Calculated properties

crystal	symmetry	system	functional	remark	result	experiment
cubic CsNbSe$_{3}$	Pm$\bar{3}$m, cubic	-	r2SCAN meta-GGA	-	ΔH$_{f}$ -0.97 eV per atom	-
insizwaite (platinum dibismuthide)	-	-	r2SCAN meta-GGA	-	ρ 13.12 g/cc; average nearest-neighbour interatomic distance 2.799 Å; lattice constant a 6.770 Å; average Bi-site bond length (4 nearest neighbors) 2.856 Å	density 13.526 g/cm³ (pyrite, 298 K), a = 6.68 Å (pyrite type)
tetragonal ZnPbO$_{2}$	P4mm, tetragonal	uniaxial strain ε = +2% along [100]	rVV10	-	strain energy 0.078 meV atom⁻¹; longitudinal stress in uniaxial tension (+) or compression (−) -0.004 GPa	-
BaLaCuBO5	P4bm	+4.5% shear strain between [001] and [100]	GGA-PBEsol	-	calculated band gap 0.00 eV	-
monoclinic MnVO$_{4}$	P2$_{1}$/c, monoclinic	ε$_{biax}$ = +2.4% in the (010) plane, all other strains zero	WC	-	net magnetic moment μ 0.67 μB per atom	-
CuGaCl2Br2	Cm	-	PBE+D3(BJ)	-	volume per atom 23.0 A^3/atom	-
rhombohedral Li$_{2}$FeCoO$_{4}$	R$\bar{3}$m, rhombohedral	-	AM05	doubtful: the cells may be in different spin or electronic states, so their differences needn't come from the stated change	net magnetic moment μ 0.12 μB per atom	-
BiNiO3	R3c	-1% biaxial strain in the (0001) plane	PET-OMAD-S (machine-learned potential)	-	strain energy 2.084 meV atom⁻¹; mean in-plane normal stress in the tension-positive convention -3.031 GPa	-
rhombohedral ordered Sc$_{0.4}$In$_{0.4}$Ga$_{0.2}$N	R3m, rhombohedral	-	r2SCAN meta-GGA	-	hole effective mass (harmonic mean over directions) 0.471 m_e	-
WMoO6	P21/m	+2% biaxial strain in the (001) plane, other dimensions held	rev-vdW-DF2	-	strain energy 8.938 meV atom⁻¹; mean in-plane normal stress in the tension-positive convention 5.688 GPa	-
trigonal ScGe$_{2}$SbTe$_{5}$	P3m1, trigonal	-	rev-vdW-DF2	-	volume per atom 29.1 A^3/atom	-
KCoO2	Cmme	-1% biaxial strain in the (110) plane	GGA-PBEsol	-	largest local spin magnetic moment μ$_{spin}$ 2.517 Bohr magnetons; strain energy 1.579 meV atom⁻¹; mean in-plane normal stress in the tension-positive convention -1.621 GPa	-